Simulation summary

| Compound | Space group | Functional | Electronic DOS in a window of about ±0.4 eV centered on the Fermi energy [states/eV per atom] |
|---|---|---|---|
| Sr₂Pd₄GeBi₃ | P4̄m2 | WC | 0.505 |